- a-InGaZnO4 (cooling rate 270 K/ps), O atom (bonded to 2 In and 1 Ga; 2.74 Å from the defect) at an O vacancy holding one H (charge -1; as H on metal; the missing O was bonded to 2 In and 2 Ga; nearest metals Ga at 2.1 Å, In at 2.4 Å, Ga at 2.4 Å, In at 2.8 Å and In at 3.2 Å): r2SCAN meta-GGA (remark: not checked against measurements; a learned potential made the glass; it may ionize in a larger cell; metals trap two of the electrons, and in HSE06 such forms are almost never as stable as charge +1; includes a lasting rearrangement of the glass; without the cell's charged background, about 0.2 eV higher per unit of positive charge; with the core hole its sign may differ) initial-state O 1s binding-energy shift (relative to its element's mean in the defect-free film) -0.57 eV, initial-state O 1s binding-energy shift (relative to the same atom without the defect) -0.53 eV